Relaxed structures from a DFT study of Ti at the Σ9 (114)[1-10] symmetric tilt grain boundary in bcc W

They can include metastable forms and reference structures, such as a clean host or a free molecule. Learned potentials proposed many of the starting structures, and made any amorphous part.

A bicrystal and its third vector (TiW135), relaxed in r2SCAN:
136
Lattice="8.9633 0 0 0 9.507 0.0033 0 0.0089 26.0939" pbc="T T T"
W 3.362 2.417 0.054
W 7.842 2.417 0.054
W 1.12 7.175 0.054
W 5.602 7.175 0.055
W 1.12 4.504 0.338
W 5.602 4.507 0.338
W 3.36 9.258 0.338
W 7.844 9.258 0.338
W 1.12 1.887 1.448
W 5.602 1.888 1.447
W 3.361 6.64 1.447
W 7.843 6.64 1.447
W 3.361 4.042 2.115
W 7.843 4.042 2.115
W 1.12 8.796 2.118
W 5.602 8.796 2.118
W 3.361 1.348 2.863
W 7.843 1.348 2.863
W 1.12 6.101 2.861
W 5.602 6.101 2.861
W 1.12 3.48 3.603
W 5.602 3.48 3.602
W 3.361 8.234 3.603
W 7.843 8.234 3.603
W 1.12 0.819 4.366
W 5.602 0.819 4.365
W 3.362 5.573 4.365
W 7.842 5.573 4.365
W 3.361 2.944 5.092
W 7.843 2.944 5.092
W 1.12 7.697 5.094
W 5.602 7.698 5.094
W 3.36 0.304 5.844
W 7.844 0.304 5.844
W 1.12 5.057 5.841
W 5.602 5.058 5.842
W 1.12 2.418 6.597
W 5.602 2.419 6.597
W 3.36 7.173 6.595
W 7.844 7.173 6.595
W 3.36 4.53 7.343
W 7.844 4.53 7.343
W 1.12 9.285 7.346
W 5.602 9.284 7.343
W 3.36 1.897 8.08
W 7.844 1.898 8.08
W 1.12 6.654 8.08
W 5.602 6.651 8.077
W 1.12 4.016 8.816
W 5.602 4.019 8.818
W 3.362 8.773 8.821
W 7.842 8.773 8.821
W 1.12 1.355 9.601
W 5.602 1.356 9.589
W 3.363 6.107 9.58
W 7.841 6.107 9.58
W 3.364 3.49 10.347
W 7.839 3.49 10.347
W 1.12 8.235 10.35
W 5.602 8.24 10.345
W 3.378 0.786 11.03
W 7.826 0.786 11.03
W 1.12 5.527 11.013
W 5.602 5.536 11.023
W 1.12 2.965 11.748
W 5.602 2.964 11.739
W 3.358 7.696 11.735
W 7.846 7.696 11.735
W 3.362 2.355 13.11
W 7.842 2.355 13.11
W 1.12 7.039 13.096
W 5.602 7.092 13.093
Ti 1.121 0.251 13.17
W 5.602 0.254 13.372
W 3.38 5.017 13.397
W 7.824 5.016 13.397
W 1.12 2.888 14.505
W 5.602 2.889 14.493
W 3.351 7.637 14.491
W 7.853 7.637 14.491
W 3.377 0.735 15.183
W 7.827 0.734 15.183
W 1.12 5.468 15.178
W 5.602 5.483 15.171
W 3.363 3.421 15.919
W 7.841 3.421 15.919
W 1.12 8.186 15.896
W 5.602 8.17 15.905
W 5.602 1.289 16.648
W 1.12 1.289 16.653
W 3.361 6.045 16.653
W 7.843 6.045 16.653
W 1.12 3.952 17.423
W 5.602 3.951 17.416
W 3.363 8.706 17.417
W 7.841 8.706 17.417
W 1.12 6.585 18.141
W 5.602 6.583 18.145
W 3.359 1.831 18.152
W 7.845 1.831 18.152
W 3.36 4.47 18.896
W 7.844 4.47 18.896
W 1.12 9.222 18.893
W 5.602 9.222 18.891
W 1.12 2.354 19.649
W 5.602 2.354 19.646
W 3.361 7.108 19.646
W 7.843 7.108 19.646
W 3.361 0.243 20.396
W 7.844 0.243 20.396
W 1.12 4.997 20.395
W 5.602 4.998 20.394
W 3.362 2.877 21.134
W 7.842 2.877 21.134
W 1.12 7.628 21.131
W 5.602 7.629 21.131
W 1.12 0.754 21.872
W 5.602 0.753 21.871
W 3.362 5.508 21.872
W 7.842 5.508 21.872
W 1.12 3.418 22.64
W 5.602 3.418 22.638
W 3.361 8.17 22.637
W 7.843 8.17 22.637
W 3.362 1.282 23.402
W 7.842 1.282 23.402
W 1.12 6.038 23.4
W 5.602 6.037 23.401
W 3.361 3.993 24.079
W 7.843 3.993 24.079
W 1.12 8.747 24.076
W 5.602 8.745 24.075
W 1.12 1.819 24.791
W 5.602 1.817 24.79
W 3.361 6.573 24.791
W 7.843 6.573 24.791

A bicrystal and its third vector (TiW67), relaxed in r2SCAN:
68
Lattice="6.7224 -4.7535 -0.0025 2.2408 4.7535 0.0031 0.0016 0.0161 26.0976" pbc="T T T"
W 5.603 -2.331 0.054
W 3.36 2.424 0.056
W 3.363 -0.244 0.33
W 7.839 -0.242 0.329
W 1.12 1.888 1.448
W 5.602 1.889 1.448
W 1.12 -0.709 2.115
W 5.601 -0.709 2.115
W 5.601 -3.405 2.861
W 3.361 1.349 2.862
W 3.36 -1.272 3.601
W 7.843 -1.273 3.602
W 1.12 0.819 4.366
W 5.602 0.82 4.366
W 5.602 -1.809 5.09
W 3.36 2.943 5.093
W 3.359 0.303 5.843
W 7.843 0.304 5.845
W 3.36 -2.336 6.593
W 7.843 -2.334 6.594
W 1.12 -0.223 7.343
W 5.603 -0.225 7.341
W 5.603 -2.857 8.075
W 3.361 1.898 8.082
W 3.362 -0.737 8.814
W 7.842 -0.74 8.818
W 1.118 1.35 9.595
W 5.604 1.353 9.583
W 5.6 -1.267 10.34
W 3.364 3.479 10.348
W 3.378 0.782 11.026
W 7.827 0.782 11.027
W 3.36 -1.806 11.732
W 7.847 -1.798 11.746
W 5.605 -2.398 13.102
W 3.364 2.306 13.116
Ti 1.127 0.27 13.152
W 5.624 0.264 13.387
W 3.358 -1.851 14.489
W 7.857 -1.847 14.504
W 3.379 0.743 15.202
W 7.836 0.746 15.186
W 5.608 -1.321 15.915
W 3.367 3.446 15.908
W 1.124 1.306 16.66
W 5.61 1.307 16.652
W 3.368 -0.785 17.421
W 7.846 -0.783 17.426
W 5.61 -2.904 18.153
W 3.365 1.852 18.157
W 1.126 -0.266 18.898
W 5.607 -0.265 18.898
W 1.125 2.375 19.653
W 5.608 2.372 19.651
W 3.365 0.263 20.4
W 7.849 0.263 20.402
W 5.605 -1.857 21.137
W 3.367 2.896 21.14
W 1.125 0.774 21.878
W 5.607 0.773 21.878
W 3.366 -1.316 22.639
W 7.848 -1.316 22.642
W 5.606 -3.452 23.403
W 3.367 1.301 23.405
W 1.124 -0.741 24.082
W 5.606 -0.741 24.084
W 1.124 1.838 24.796
W 5.605 1.838 24.797

A bicrystal and its third vector (TiW33), relaxed in r2SCAN:
34
Lattice="4.4816 0 -0.0002 -2.2408 4.7535 0.0077 -0.0013 0.0418 26.1133" pbc="T T T"
W -1.121 2.427 0.058
W 1.12 4.514 0.334
W 1.12 1.892 1.45
W -1.121 4.047 2.119
W 3.36 1.351 2.864
W 1.119 3.484 3.606
W 1.119 0.823 4.367
W -1.122 2.948 5.094
W 3.36 0.309 5.845
W 1.119 2.423 6.598
W -1.122 4.536 7.345
W 3.36 1.904 8.082
W 1.119 4.019 8.816
W 1.119 1.355 9.595
W -1.122 3.482 10.341
W 3.359 0.79 11.027
W 1.119 2.957 11.747
Ti 1.118 0.3 13.133
W 3.359 2.329 13.13
W 1.118 2.957 14.515
W 3.359 0.791 15.232
W -1.123 3.483 15.924
W 1.118 1.353 16.668
W 1.118 4.018 17.448
W 3.359 1.902 18.178
W -1.123 4.537 18.917
W 1.118 2.424 19.668
W 3.358 0.314 20.418
W -1.123 2.947 21.157
W 1.118 0.823 21.893
W 1.118 3.486 22.66
W 3.358 1.351 23.423
W -1.123 4.064 24.101
W 1.118 1.888 24.813
